DFT results

Measurements on undoped YVO4 (I41/amd) find a band gap of 3.7 eV (phosphor host, Eu activated). GW (G₀W₀@r2SCAN) predicts that In_V in scheelite-type YVO4 (1-in-4 replacement) has a theoretical widest gap in the density of states around EF of 2.560 eV and a theoretical E_gap (HOMO-LUMO) of 1.617 eV.
r2SCAN+rVV10 gives Ru4NiAl4Ge (Cm) an average DOS within approximately ±0.4 eV of the Fermi level of 0.278 states/eV per atom.
PBEsol predicts that Zr3AlN (Cmcm) has an average DOS within approximately ±0.2 eV of the Fermi level of 0.627 states/eV per atom.
r²SCAN gives Cd substituting for Ga in GaAl3Sb4 (P3m1) (1 in 4) an a-axis length of 4.356 Å, a lattice parameter c of 14.45 Å, an average distance from the dopant site to its 4 nearest neighbors of 2.772 Å and a relative change in volume per atom of 0.906 %.
PBEsol gives V_La^× (10-fold site) in La4B2N5 (C2/m) (33-atom host supercell, chemical potentials taken from the elemental phases) an E_f of 5.31 eV.
r²SCAN gives the (010) face of Ag7Zn2Ga2 (Imm2) (11.7-Å-thick slab) an average DOS within approximately ±0.2 eV of the Fermi level of 0.279 states/eV per atom.
r2SCAN+D3(BJ) predicts that a 2D sheet of HgPF6Br (P1) (2 monolayers) has an energy of cleavage of 0.56 J/m2.
HSE06 predicts that Zn substituting for Cd (site 1 of 3) in Cd3Hg5Se8 (Pm) (1 in 6) has an energy of substitution of -0.11 eV.
PBEsol gives the (11-20) face of CrV2MoN4 (P3m1) (5.5-Å-thick slab) an average distance from each atom to its closest neighbor of 1.937 Å, a film thickness (nucleus to nucleus) of 4.032 Å and a min. internuclear distance of 1.887 Å.
PBEsol+DMFT predicts that YNbSi (I4/mmm) has a largest long-lived d-shell local moment in the paramagnetic state of 0.138 Bohr magnetons, a largest instantaneous d-electron local moment of 1.731 Bohr magnetons and an effective mass enhancement of 1.041.
r²SCAN gives the (110) face of TiVC (I-42d) (9.7-Å-thick slab) an average distance from each atom to its closest neighbor of 2.032 Å, a film thickness (nucleus to nucleus) of 8.922 Å and a min. internuclear distance of 1.972 Å.
LDA gives the (001) surface of NbRh (P2/m) (18.0 Å film) an average DOS within approximately ±0.2 eV of the Fermi level of 1.031 states/eV per atom.
PBEsol gives the (100) surface of CaZn2Sn2 (I4/mmm) (6.7 Å film) an average DOS within approximately ±0.2 eV of the Fermi level of 0.550 states/eV per atom.
MACE-MPA-0 (machine-learned potential) predicts that RhCo2Ir6 (Immm) has an incompressibility of 344 GPa.
r2SCAN+rVV10 gives N_i^× in VNCl4 (P-1) (36-atom host supercell, chemical potentials taken from the elemental phases) an E_f of 0.25 eV.
PET-OMat-S (machine-learned potential) predicts that Bi_Zr^× in Hf3Zr3ZnBi2 (P31m) (27-atom host supercell, chemical potentials taken from the elemental phases) has an E_f of 1.85 eV.
r²SCAN predicts that V_Cu^× (site 5 of 5) in Cu14ZnIn (P4/mmm) (calculated in a cell of 32 atoms) has an average DOS within approximately ±0.4 eV of the Fermi level of 0.289 states/eV per atom.
r²SCAN predicts that RuIrO4 (Cmmm) has a theoretical electronic band gap of 0.00 eV.
r2SCAN+rVV10 predicts that the (0001) surface of MgNiO3 (R-3) (18.0 Å film) has an electron affinity of 6.53 eV.
MACE-MPA-0 (machine-learned potential) gives a neutral Na vacancy (site 3 of 3) in Na5H4F (R-3m) (30-atom cell, from the pure elements) an E_f of 1.14 eV.
r²SCAN gives P_O (2-fold site) in orthorhombic V2O5 (Pmmn) (10% P-doped) (remark: doubtful: two programs disagree under PBEsol) a lattice parameter c of 4.099 Å.
optB86b-vdW predicts that V_Al^× (site 1 of 2) in WAlN2 (P3m1) (calculated in a cell of 32 atoms) has an average DOS within approximately ±0.4 eV of the Fermi level of 0.292 states/eV per atom.
r2SCAN+SOC gives the (11-20) face of BaRh2Zn (R-3m) (8.8-Å-thick slab) (remark: doubtful) a work function Φ of 3.30 eV.
HISS predicts that Zr_Ti in TiAuAl2 (P4/mmm) (12.5% Zr-doped) has an average DOS within approximately ±0.4 eV of the Fermi level of 0.330 states/eV per atom.
HSE06 gives RhPt8 (I4/mmm) a formation energy of 0.00 eV atom⁻¹.
HSE06 gives the (110) face of MgZrPd2 (Fm-3m) (4.6-Å-thick slab) a work function Φ of 3.80 eV.
PET-OMat-S (machine-learned potential) gives Ag_Pt in Ti2RhPtCu2Al2 (P-4m2) (1-in-4 replacement) an energy of substitution of 2.22 eV.
r²SCAN predicts that the (100) surface of CeIr2Sn2 (P4/nmm) (8.8 Å film) has an average DOS within approximately ±0.2 eV of the Fermi level of 0.891 states/eV per atom and a largest atomic spin magnetic moment of 0.020 Bohr magnetons.
LDA gives the (100) face of RhNiCu2 (I-4m2) (7.3-Å-thick slab) (remark: doubtful) a work function Φ of 5.11 eV.
r2SCAN+rVV10 predicts that Y3PdNiCuAl3 (P3) has an average DOS within approximately ±0.4 eV of the Fermi level of 0.648 states/eV per atom.
HSE06 gives the (110) face of TaOsSb (F-43m) (8.7-Å-thick slab) a VBM depth below vacuum of 4.46 eV.
PET-OMat-S (machine-learned potential) gives V_N^× in AcZn2PN4 (I-42m) (32-atom host supercell, chemical potentials taken from the elemental phases) an E_f of 2.65 eV.